First-principles data

When SiH2I2 adsorbed on bare Co(0001) (coverage 1.19 per nm², intact) is calculated with r2SCAN+rVV10 (remark: at best metastable, as a reacted form is lower in r2SCAN+rVV10), the deformation energy of the surface is 0.09 eV, the deformation energy of the adsorbate is 0.11 eV, the interaction energy of the deformed adsorbate and surface is -1.34 eV, the nonlocal dispersion term of the adsorption energy is -0.63 eV, the zero-point energy change on adsorption is -0.03 eV and the highest harmonic wavenumber of the adsorbate is 2234 cm-1.
We ran r2SCAN+rVV10 on initially bare Cu(100), after adsorbing 7.9 I per nm² (1.01 nm² cell) (remark: a rebuilt layer, which a real surface needn't reach) and found that its number of broken back bonds in the cell is 14.
When an O atom (bonded to 3 In and 1 Zn; 3.17 Å from the defect) at interstitial H (charge -1; as a hydroxyl; nearest metals Zn at 2.2 Å, Ga at 2.2 Å, Ga at 2.6 Å, Zn at 2.8 Å and In at 3.1 Å) in glassy InGaZnO₄ is calculated with HSE06 on r2SCAN geometries (remark: such values missed their lab check; a learned potential made the glass; metals trap two of the electrons, and in HSE06 such forms are almost never as stable as charge +1; includes a lasting rearrangement of the glass; the sign means little, as η is near 1), the quadrupole coupling C_Q of ¹⁷O is 4.11 MHz.
We ran RPBE//rev-vdW-DF2 on loss of one Cl atom from adsorbed Si₂Cl₆ to the surface, forming SiCl₂SiCl₃* and Cl*, on Si-terminated NiSi₂(111) and found that its energy of the transition state relative to the gas-phase reactant is 1.47 eV.
We ran optB88-vdW//rev-vdW-DF2 on the dissociation of adsorbed CH₃N into adsorbed CH₃ and N on the Al/Ni-terminated NiAl(110) surface (remark: the same calculation in rev-vdW-DF2 missed its lab check) and found that its activation barrier from the adsorbed reactant is 1.98 eV.
When the gas-phase dissociative electron attachment e⁻ + InMe2(iPr) → InMe2 + iPr⁻ is calculated with r2SCAN-D4//ωB97X-D3(BJ) (remark: not checked against measurements), the thermochemical threshold energy at 0 K is 2.37 eV.
When the reaction SiH3CH3(g) → SiH2CH3* + H* (dissociative adsorption; SiH2CH3 goes to the Sb atom and H to the Si atom) at the two atoms of one dimer (bare Si and bare Sb) on clean Si(001)-2×1 (2.36 nm² cell) is calculated with HSE06-D3(BJ)//r2SCAN+rVV10 (remark: not checked against measurements; its electronic state is in doubt), the adsorption energy before reaction (negative if bound) is -0.49 eV and the reaction energy (from the separated reactants to the product) is -1.01 eV.
We ran B2GP-PLYP-D3(BJ)//ωB97X-D3(BJ) on gaseous MoCl4(NEt2) (name: tetrachloro(diethylamido)molybdenum) (remark: not checked against measurements; spin-contaminated) and found that its anion vertical detachment energy is 3.80 eV.
When the gas-phase dissociation C5F12⁻ (much stretched) → CF3CFCF2CF2CF3 + F⁻ (parent molecule: perfluoropentane) is calculated with ωB97M-V//ωB97X-D3(BJ) (remark: not checked against measurements), the dissociation energy at 0 K is 1.74 eV.
When a freestanding 0.85-nm-thick (0001)-oriented thin film of Ru [P6₃/mmc] (4 atomic layers, 300 K, current along [11-20]) is calculated with DFT-r2SCAN (remark: not checked against measurements), the ballistic conductance per width is 20.0 G₀/nm, the ballistic conductance per cross-sectional area is 1.82 ×10¹⁵ S/m², the ratio to the bulk's ballistic conductance per area is 1.25 and the ratio to the bulk's conductivity (at the same constant relaxation time) is 0.974.
When tBuNH2 adsorbed on α-cristobalite SiO2(101) with 4.9 single silanols per nm² (coverage 0.61 per nm², intact) is calculated with ωB97M-V//r2SCAN+rVV10 (remark: the same calculation in r2SCAN+rVV10 missed its lab check), the adsorption energy (negative if bound) is -0.90 eV.
When tricarbonyl(trimethylenemethane)ruthenium adsorbed on a full inhibitor layer of CF3COOH (bound by CF3COOH → C2O2F3* + ½ H2; 5.6 per nm²) on clean TiN(100) surface (1.78 nm² cell) is calculated with rev-vdW-DF2//r2SCAN+rVV10 (remark: not checked against measurements; its electronic state is in doubt), the molecular adsorption energy (negative if bound) is -0.21 eV.
When the reaction MoF6 → MoF5* + F* at a full inhibitor layer of bis(dimethylamino)dimethylsilane (bound by SiMe2(NMe2)2 → SiC4H12N* + C2H6N*; 1.3 per nm²) on bare W(110) surface (1.48 nm² cell, gas at 10 Pa) is calculated with transition-state theory on r2SCAN+rVV10 (remark: not checked against measurements; an unconfirmed saddle; other bonds change too; the inhibitors move aside, over an unknown barrier; with estimated vibrations), the log10 of the net rate per site in s⁻¹, ignoring competing reactions (250 °C) is 4.2, the log10 of the net rate per site in s⁻¹, ignoring competing reactions (400 °C) is 4.1 and the log10 of the net rate per site in s⁻¹, ignoring competing reactions (550 °C) is 4.1.
We ran r2SCAN-D4/SMD//B3LYP-D4 with no outer waters on the reaction of [Pt(H₂O)₄]²⁺ with C₂H₂N₃⁻ in water to give [Pt(C₂H₃N₃)(OH)(H₂O)₂]⁺ and H₂O (ligand, in any protonation state: 1,2,4-triazole) (remark: the same calculation in ωB97M-V/SMD missed its lab check; the method's mean absolute error on like measurements is 8.8 log units) and found that its log10 of the binding constant at 25 °C is 30.4.
When an In atom (bonded to 4 O; to 6 O without the defect; 3.24 Å from the defect) at interstitial H (charge -1; as a hydroxyl; nearest metals Zn at 2.3 Å, Ga at 2.4 Å, Ga at 2.4 Å, In at 2.8 Å and In at 3.2 Å) in amorphous oxide with a metal composition of In:Ga:Zn = 1:3:2 is calculated with HSE06 on r2SCAN geometries (remark: such values missed their lab check, which had only other elements; a learned potential made the glass; metals trap two of the electrons, and in HSE06 such forms are almost never as stable as charge +1; includes a lasting rearrangement of the glass), the quadrupole coupling C_Q of ¹¹⁵In is -385 MHz.
When gaseous GeFI3 (name: fluorotriiodogermane) is calculated with CCSD(T)//ωB97X-D3(BJ) (remark: not checked against measurements), the adiabatic ionization energy is 9.52 eV and the adiabatic electron affinity is 2.44 eV.